Calculated properties

Q: What does HSE06 give for a two-dimensional crystal of CdBr2?
A: The calculated Eg (direct) is 4.380 eV.

Task: estimate the HSE06@PBE result for Zn8S7Se (space group Pm).
Answer: calculated Eg (direct) 2.865 eV

Task: estimate the HSE06@PBE result for Al2PAs (space group R3m).
Answer: calculated Eg (direct) 2.870 eV

Task: estimate the rSCAN result for CsCl-type RbCl (ε_biax = +1.2% in the (110) plane).
Answer: calculated Eg (direct) 5.756 eV
Measurements on unstrained RbCl (Fm-3m) find a band gap of 8.3 eV.

Task: estimate the HSE06@PBE result for LaYAl2O6 (space group I-42m).
Answer: calculated Eg (direct) 5.422 eV

Task: estimate the LDA result for AgBiNCl (space group R3m).
Answer: calculated Eg (direct) 1.278 eV

Q: What does GW (G₀W₀@PBE) give for Na2Te (space group Fm-3m)?
A: The calculated Eg (direct) is 3.359 eV.

Q: What does HSE06@PBE give for Ba2CdHgSe4 (space group Pmn2_1) (using the Ba2CdHgS4 cell parameters)?
A: The calculated Eg (direct) is 1.835 eV.

Task: estimate the PBE result for 4H-SiC (ε_biax = -1.2% in the (0001) plane).
Answer: calculated Eg (direct) 3.296 eV
In the lab, unstrained SiC (cubic, F-43m) shows a smallest direct gap of 6.0 eV (300 K).

Q: What does PBE0 give for Cs3Cl2Br (space group Immm)?
A: The calculated Eg (direct) is 6.379 eV.

Q: What does HSE06@PBE give for lithium niobite (LiNbO2) (ε_biax = +2% in the (11-20) plane)?
A: The calculated Eg (direct) is 2.205 eV.

Q: What does PBE+D3(BJ) give for ZrHfO4 (space group P-3m1)?
A: The calculated Eg (direct) is 4.517 eV.

Q: What does HSE03 give for a two-dimensional crystal of BiTeI (-1% equibiaxial in-plane strain)?
A: The calculated Eg (direct) is 2.395 eV.

Task: estimate the HSE06@PBE result for Ba2SrO3 (space group P-3m1) (under an applied pressure of 4 GPa).
Answer: calculated Eg (direct) 3.823 eV

Q: What does B3LYP give for MgO (uniaxial [111] strain of -1.5%)?
A: The calculated Eg (direct) is 6.686 eV.
In the lab, unstrained MgO (rock-salt, Fm-3m) shows a band gap of 7.8 eV (approximate).

Q: What does HSEsol give for orthorhombic perovskite SrZrO3 (space group Pnma) (+1.5% strain along [010], no Poisson relaxation)?
A: The calculated Eg (direct) is 5.293 eV.